DFT results

[HSE12] AgCl (space group P42/mnm, #136): calculated band gap = 3.06 eV [expt.: AgCl (phase not stated): band gap 3.3 eV (single crystal, 4.2 K, indirect)]